Simulation summary

| Crystal | Space group | Case | observed | Functional | Result |
|---|---|---|---|---|---|
| Mo3Co4 | I4/mmm | - | - | MACE-MPA-0 (machine-learned potential) | lowest optical phonon frequency at Γ (imaginary shown as negative) 66.22 cm^-1 |
| Ni7PtSn8 | P-3m1 | - | - | DFT (r2SCAN) | a-axis length 7.944 Å; length of lattice vector c 5.110 Å; ρ 9.250 g/cm3; ⟨d_NN⟩ 2.570 Å |
| NbMoAs3 | C2/m | - | - | hybrid DFT (HSE06) | calculated E_gap 0.00 eV |
| CoCuLuP2 | I-4m2 | - | - | DFT-PBEsol | near-Fermi-level density of states (DOS, window half-width ≈ 0.2 eV) 0.297 states/eV per atom |
| Na3InCl6 | R3 | at 1 GPa | - | DFT (r2SCAN) | volume per atom 24.0 Å³/atom |
| KAt | P63/mmc | - | - | DFT-PBEsol | E_f -1.37 eV/atom |
| SbNiF6 | R-3 | P = 6 GPa | - | LDA (VWN) | near-Fermi-level density of states (DOS, window half-width ≈ 0.2 eV) 0.328 states/eV per atom; spin polarization near E_F -66.70 %; largest on-site spin moment 1.430 Bohr magnetons |
| 2H-SiC | P63mc | B4-type starting model | density 3.2 g/cm³ (2H wurtzite, single crystal, X-ray density, X-ray diffraction), a = 3.082, c = 5.039 Å (α, hexagonal) | DFT-PBEsol | ρ 3.220 g/cm3; ⟨d_NN⟩ 1.883 Å; a-axis length 3.076 Å; length of lattice vector c 5.048 Å; shortest interatomic distance involving Si 1.883 Å |